DFT results

## α-cristobalite SiO2(101) surface with 4.9 single silanol groups per nm², O atom (in GeH3O3; bonded to O and Ge) of the adsorbed product of the step O-GeH3* + O3 → O-GeH2(OOOH)* (earlier: Ge2H6 binds at O-H and loses GeH3 as GeH4; GeH3 = germyl), areal coverage of 0.61 per square nanometer
PBEsol ΔSCF on r2SCAN+rVV10 geometries results
remark: its lab check passed, but had no case like this; the product may have lower forms
BE(O 1s) relative to E_vac of the surface prior to adsorption (single-line experimental calibration): 538.71 eV
O 1s CLS relative to the substrate component: 0.77 eV